Q: What does r²SCAN+rVV10 give for the etch step (*Si)SiF3 + HF(g) + NH3(g) → *SiH + NH3(g) + SiF4(g) (HF breaking the last Si-Si back bond, with NH3 as the proton's relay; once the site has reacted with 2 HF) on Si(110) with a single hydrogen atom chemisorbed on each first-layer silicon atom (1.25 nm² cell) (remark: this method missed its lab check on barriers; may include the relief of strain in an etched pit)?
A: The backward barrier from the surface-bound products is 2.51 eV.

Q: What does RPBE on r²SCAN geometries give for substitutional Fe on the Cu site at the (111) intrinsic stacking fault in Cu in Fm$\bar{3}$m, #225 (remark: not checked against measurements)?
A: The segregation energy at the site closest to the fault plane (negative = bound) is 0.047 eV and the segregation energy at the lowest-energy site near the fault (negative = bound) is -0.002 eV.

Q: What does r²SCAN+rVV10//rev-vdW-DF2 give for Si$_{3}$H$_{8}$(a) → SiH$_{3}$SiH$_{2}$SiH$_{2}$(a) + H(a) on the (110) face of CsCl-prototype RuSi terminated by both Ru and Si (remark: the same calculation in rev-vdW-DF2 missed its lab check; the surface itself rearranges; it probably has a faster way to split)?
A: The apparent activation barrier, referenced to the gas-phase reactant is -3.46 eV.

Q: What does r2SCAN give for the 84 O atoms in amorphous InGaZnO_x (In/Ga/Zn molar ratio 1/3/6) (defect-free, quenched sample 1) (remark: not checked against measurements; a learned potential made the glass)?
A: The mean initial-state O 1s core-level shift (CLS) of the 10 sites with 2 Ga and 1 Zn nearest neighbours, relative to the mean binding energy of all O sites is 0.04 eV, the mean initial-state O 1s core-level shift (CLS) of the 6 sites with 2 Ga and 2 Zn nearest neighbours, relative to the mean binding energy of all O sites is 0.54 eV, the mean initial-state O 1s core-level shift (CLS) of the 9 sites with 1 Ga and 2 Zn nearest neighbours, relative to the mean binding energy of all O sites is -0.26 eV, the mean initial-state O 1s core-level shift (CLS) of the 17 sites with 1 Ga and 3 Zn nearest neighbours, relative to the mean binding energy of all O sites is 0.09 eV, the average initial-state O 1s binding energy shift of the 3 atoms coordinated by 2 In, 1 Ga and 1 Zn relative to the overall O average is 0.25 eV and the average initial-state O 1s binding energy shift of the 8 atoms coordinated by 1 In, 1 Ga and 1 Zn relative to the overall O average is -0.26 eV.

Task: estimate the ωB97M-V without VV10//ωB97X-D3(BJ) result for gaseous SiH2(SH) (name: dihydrido(sulfanyl)silicon).
Answer: μ$_{tot}$ 0.84 D

Q: What does r2SCAN give for an isolated 1.84 nm thick (100) slab of ScAl$_{3}$ in Pm$\bar{3}$m, #221 (9 atomic layers, both faces Al-terminated) (remark: this method missed its lab check on elements' work functions)?
A: The work function is 4.43 eV.

Task: estimate the r²SCAN on r²SCAN+rVV10 geometries result for a surface Mo atom (bonded to 2 O and 10 Mo, and to C of the adsorbate; 1.1 Å below the adsorbate-free surface's top heavy atom) beside reacted AlMe2Cl (split into CH3AlCl (on Mo and O) and CH3 (on Mo)) on Mo(110), with half a layer of O in threefold hollows (2×1) (coverage 0.89 per nm²) (remark: other products may be lower).
Answer: Mo Bader charge (ground state) 0.75 e and final-state Bader charge of Mo, including the core-hole charge 0.28 e

Q: What does LDA give for AP-stacked bilayer SnS$_{2}$ along the sliding path from AbC AcB to AbC BaC (under a vertical pressure of 4 GPa, sites lettered from the bottom, anions in capitals) (remark: not checked against measurements)?
A: The 2D elastic coefficient C11 for an individual layer is 77.5 N/m and the 2D elastic coefficient C12 for an individual layer is 18.6 N/m.

Q: What does ωB97M-V//ωB97X-D3(BJ) give for electron-impact dissociative attachment of RuH$_{4}$ gas forming RuH$_{3}$ and H⁻ (remark: not checked against measurements)?
A: The E$_{th}$ (thermochemical, 0 K) is 2.09 eV.

Q: What does r2SCAN give for the point defect Ru$_\text{i}$ in Ta in Im$\bar{3}$m, #229 (remark: not checked against measurements)?
A: The dissolution energy of Ru, referenced to bulk Ru is 2.92 eV.

Task: estimate the DD-RSH-CAM result for W on Al's site in zinc-blende AlP in F-43m.
Answer: emission linewidth at 300 K for hole capture by the 0 charge state 0.29 eV

Q: What does rev-vdW-DF2//r²SCAN+rVV10 give for the reaction O-H* + Ti(NMe2)4 → O-Ti(NMe2)3* + HNMe2 (Ti(NMe2)4 = tetrakis(dimethylamido)titanium) at a full inhibitor layer of butanethiol (bound by BuSH + OH* → C4H9S* + H2O; 2.7 per nm²) on a-TiO$_{2}$ slab with 4.1 surface OH per nm² (1.46 nm² cell) (remark: not checked against measurements; a surface atom is drawn up, over an unknown barrier; one patch of a glass that a learned potential made; the separated products may be too high)?
A: The energy of the separated products relative to the separated reactants is -0.64 eV.

Q: What does scalar-relativistic r²SCAN give for a single gas-phase pair of neutral Ne and Na atoms (lowest electronic state found, spin-unrestricted)?
A: The difference between the numbers of majority- and minority-spin electrons at 2.4 Å is 1, the difference between the numbers of majority- and minority-spin electrons at 2.6 Å is 1 and the difference between the numbers of majority- and minority-spin electrons at 2.8 Å is 1.

Q: What does PBEsol ΔSCF on r²SCAN+rVV10 geometries give for an N atom (in H4NSi2; bonded to 2 Si, and to Ta of the surface) of reacted trisilylamine (split into SiH2 (on N and Ta), 3 × H (on Ta) and H4NSi2 (on N and Ta)) on clean cubic TaN(100) in a distorted geometry (coverage 0.65 per nm²) (remark: its lab check passed, but had no case like this; the thin slab distorts; the surface is metastable, as it has a lower form; the slab is probably too thin, so it may be 0.4 eV off; other products may be lower)?
A: The E$_{B}$(N 1s) (E$_{F}$ = 0, calibrated to one experimental line) is 397.23 eV and the N 1s core-level shift with respect to the substrate line is -1.40 eV.

Task: estimate the transition-state theory on HSE06-D3(BJ)//r²SCAN+rVV10 result for acetylacetone (enol) adsorbed on β-Si$_{3}$N$_{4}$(0001) surface with OH and NH densities of 6.0 and 6.0 nm⁻², respectively (1.50 nm² cell) (remark: not checked against measurements; the slab has a lower form).
Answer: activation energy for molecular desorption from the Arrhenius equation at 250 °C 0.66 eV, log10 of the molecular desorption rate constant in s⁻¹ at 150 °C 9.3, log10 of the molecular desorption rate constant in s⁻¹ at 250 °C 10.8, log10 of the molecular desorption rate constant in s⁻¹ at 350 °C 11.8 and log10 of the molecular desorption rate constant in s⁻¹ at 450 °C 12.5

Task: estimate the r2SCAN result for an extra F atom at the dangling bond of a C atom bound to three Si atoms in the vicinity of the Al$_{2}$O$_{3}$/4H-SiC(0001) interface (1.1 Å into the 4H-SiC from interface 2, the C face, (000-1), of 4H-SiC against Al2O3) (remark: one site in one model; the site was built around H, so may be tight; a lower structure may be missing; the passivant also bonds to other atoms; not checked against measurements).
Answer: passivation energy (negative if exothermic) relative to molecular F$_{2}$, for E$_{F}$ at the 4H-SiC mid-gap -2.13 eV and passivation reaction energy (negative if exothermic) from HF, releasing 1/2 H2 (Fermi level at mid-gap of 4H-SiC) 0.69 eV

Q: What does r2SCAN give for Al-terminated CsCl-type NiAl(100) under a thin melt-quenched Ta layer (layer of 26 atoms per nm², mean of 2 samples, 131 Å² surface cell) (remark: not checked against measurements; a learned potential made the layer; so thin a layer can crystallize, which makes the result depend on the cell)?
A: The k∥-conserving fraction of electron reflection is 0.48 and the interband reflection probability of electrons is 0.18.

Q: What does r²SCAN ΔSCF give for an O atom (of a hydroxyl; neighbours Zn at 2.01 Å (which has 4 O), In at 2.28 Å (6 O), In at 2.30 Å (5 O); H at 0.987 Å; 0.99 Å from the defect) at interstitial H (charge +1; as a hydroxyl; nearest metals Zn at 2.4 Å, In at 2.6 Å, In at 2.7 Å, Zn at 2.9 Å and Zn at 3.0 Å) in a-InGaZnO$_{4}$ obtained at a quenching rate of 3 K ps⁻¹ (remark: a learned potential made the glass; without the cell's charged background, about 0.2 eV higher per unit of positive charge)?
A: The oxygen 1s core-level binding energy minus its mean value in the film without defects is 1.81 eV.

Task: estimate the optB88-vdW//rev-vdW-DF2 result for the splitting of surface-bound MoBr into surface-bound Mo and Br on (112)-oriented, Si-terminated tetragonal MoSi$_{2}$ predosed with oxygen to a surface density of 12.1 atoms/nm² (1.24 nm² cell) (remark: this method puts whole depositions too far uphill; the surface itself rearranges; the layer rearranges into a higher form than its reference, and a lower one may exist; an adsorbed atom has sunk below the surface; the layer has a lower arrangement that the search missed; may include a further rebuilding of the surface).
Answer: surface reaction energy ΔE, each adsorbate in its own cell -0.23 eV

Task: estimate the scalar-relativistic r²SCAN result for a single gas-phase pair of neutral Ni and Pt atoms (lowest electronic state found, classical scattering by the repulsive part of the potential, Pt striking Ni at rest, by laboratory energy) (remark: not checked against measurements).
Answer: −(1/N)(dE/dx)_n at E = 432 eV 653 eV Å², −(1/N)(dE/dx)_n at E = 1297 eV 1280 eV Å², −(1/N)(dE/dx)_n at E = 4324 eV 2470 eV Å² and −(1/N)(dE/dx)_n at E = 12971 eV 4190 eV Å²

Q: What does r²SCAN+rVV10 give for Ce-doped polar orthorhombic ZrO$_{2}$ (Pca2₁) with Ce on 9.38% of cation sites (stress-free, one quasi-random Zr29Ce3O64 cell, uniform polarization reversal through the tetragonal structure) (remark: this method missed its lab check; real films switch at far lower fields)?
A: The intrinsic switching field from the maximum slope of the energy path, forward is 7.7 MV/cm and the intrinsic coercive field for backward switching, from the steepest slope of the energy path is 7.2 MV/cm.

Q: What does transition-state theory on ωB97M-V//r²SCAN+rVV10 give for the reaction Ru(tmm)(CO)3 → Ru(tmm)(CO)2* + CO (Ru(tmm)(CO)3 = tricarbonyl(trimethylenemethane)ruthenium) at a full inhibitor layer of tris(dimethylamino)(methyl)silane (bound by SiMe(NMe2)3 + H* → SiC5H15N2* + C2H7N; 1.4 per nm²), less one molecule per cell, on a-SiO$_{2}$ slab with 4.1 surface OH per nm² (1.45 nm² cell, gas at 10 Pa) (remark: not checked against measurements; an unconfirmed saddle; one patch of a glass that a learned potential made; the slab has a lower form; with estimated vibrations)?
A: The log10 of the first-order rate constant for reaction of the adsorbed species, in s⁻¹, at 250 °C is -3.8.

Q: What does r²SCAN+rVV10 give for the reaction Si-H + H2 → Si-H + H2 of one molecule with one Si-H bond in hydrogenated amorphous silicon (a-Si:H) containing 10% hydrogen (H$_{12}$Si$_{108}$ supercell) (at one 1.49 Å bond picked as typical, with the attacked Si bonded to 1 H and 3 Si, and the leaving H to 1 Si, before the molecule comes) (remark: a learned potential made the glass)?
A: The partial charge of the attacked silicon from Bader analysis is 0.79 e and the net atomic charge of the leaving H from Bader analysis is -0.62 e.

Task: estimate the PBE0-D3(BJ)/SMD//B3LYP-D4 result for the breaking of the Si–O bond by aqueous HF plus H$_{3}$O⁺ in a Si(NH$_{2}$)$_{3}$-OSiH$_{3}$ cluster representing silicon oxynitride (3 further explicit waters, etchant at 1 mol/L, its parts already together, associative path) (remark: this method missed its lab check; in ωB97M-V/SMD it lies below a neighboring minimum, so is no barrier from that side).
Answer: ΔG(TS2, 2 H transfers) vs. separated reactants at 25 °C -70.6 kJ/mol and Gibbs free energy of the fourth transition state (H transfer) relative to the separated reactants at 25 °C -89.3 kJ/mol

Q: What does ωB97M-V//ωB97X-D3(BJ) give for the unimolecular decomposition Rh(O)H⁻ → O⁻ + RhH in vacuum (remark: not checked against measurements; unsure, as CCSD(T) disagrees; a ground state's spin is unsure)?
A: The E$_{diss}$ at 0 K is 3.80 eV.

Task: estimate the PBE0-D3(BJ) result for the gas-phase reaction Ta(NtBu)(NMe2)3 + NH3 → Ta(NtBu)(NH2)(NMe2)2 + HNMe2 (remark: not checked against measurements; the barrier from the reactants' complex may be much higher).
Answer: enthalpy of activation at 298 K (one step, relative to separated reactants) 25.0 kJ/mol and entropy change from separated reactants to the transition state of one step (298 K, 1 bar) -154 J/(mol K)

Task: estimate the scalar-relativistic LDA result for a single gas-phase pair of neutral Ga and Rb atoms (lowest electronic state found, head-on collision, by centre-of-mass energy) (remark: not checked against measurements).
Answer: distance of closest approach at 1 eV 2.241 Å, distance of closest approach at 3 eV 2.000 Å, distance of closest approach at 10 eV 1.674 Å, distance of closest approach at 30 eV 1.376 Å, distance of closest approach at 100 eV 1.068 Å and distance of closest approach at 300 eV 0.821 Å

Task: estimate the r2SCAN result for interfacial C in the Cu(111)/bcc-Ta(110) coincidence-lattice supercell (one solute atom per 0.78 nm², matched at 14:10 surface cells, rotated by 10.2°, Ta strained by 3.1% and -2.7%) (remark: this method missed its lab check; an idealized interface, with no sites tried inside the Ta; the conductor would break within itself first).
Answer: Rice-Wang ΔW$_{sep}$ per solute, solute retained on the cleaved Cu surface (< 0 embrittling) 3.07 eV and ΔW$_{sep}$ per unit area, solute staying with the Cu slab on separation 0.63 J/m^2

Task: estimate the r²SCAN + Boltzmann transport with a constant mean free path result for B2 TlMg in Pm$\bar{3}$m, #221 (r2SCAN structure) (remark: this method missed its lab check; the bands' parts of the mean Hall coefficient nearly cancel, so unequal scattering could change even its sign).
Answer: ordinary R$_{H}$ at 295 K (low-field limit, negative if electron-like) -0.505 ×10⁻¹⁰ m³/C

Q: What does r2SCAN give for Sn migration by the vacancy mechanism in C in Fd-3m (path: the lowest for long-range travel, on C's site, paired with a vacancy of C, charge -2) (remark: depends on the cell's size; this method missed its lab check)?
A: The lowest principal value of the migration dipole tensor, P$_{saddle}$ − ⟨P$_{ground}$⟩ with the ground state averaged over its orientations (positive when it dilates the lattice) is -27.7 eV, the second-largest eigenvalue of the migration dipole tensor P$_{sad}$ − ⟨P$_{gs}$⟩, ground state averaged over its orientations, positive sign for dilation is 29.1 eV and the largest principal value of the saddle-point elastic dipole tensor relative to the orientationally averaged ground-state dipole tensor (positive for lattice expansion) is 49.5 eV.

Task: estimate the LAK on r²SCAN geometries result for an O atom (bonded to 3 Ga at 1.85 to 1.92 Å) (the lower in coupling of 2 such) in amorphous Ga$_{2}$O$_{3}$ (defect-free, quenched sample 2) (remark: such values missed their lab check; a learned potential made the glass).
Answer: ¹⁷O C_Q 5.28 MHz

Q: What does rev-vdW-DF2 on r²SCAN+rVV10 geometries give for the reaction Mg-O + H2O → Mg-OH + H-O of one molecule with one Mg-O bond in a-CaMgSi$_{2}$O$_{6}$ (at one 1.97 Å bond picked as typical, with the attacked Mg bonded to 6 O, and the leaving O to 1 Si, 1 Mg and 1 Ca at angles of 101° and 129° to the bond) (remark: not checked against measurements; a learned potential made the glass; other bonds change too; the search is unsure in glasses with a metal)?
A: The energy of the molecular precursor state relative to the gas-phase molecule plus the empty glass is -0.85 eV.